First-principles data

optB88-vdW gives ZnSnN<sub>2</sub> (space group P-6m2) a volume of 14.3 Å³/atom. CHGNet 0.3.0 (machine-learned potential) predicts that Cs<sub>2</sub>NiF<sub>6</sub> (space group Fm-3m) has a compression modulus of 16 GPa. HSE06@PBE predicts that InGa2AlO6 (space group Cm) has a computed E<sub>g</sub>^dir of 3.636 eV. r2SCAN+D3(BJ) predicts that ordered AlP<sub>0.5</sub>As<sub>0.5</sub> (space group R3m) (+1% biaxial strain in the (0001) plane, other dimensions held) has an E(ε) − E(0) of 2.751 meV/atom and an avg. in-plane stress (+ = tension) of 2.040 GPa.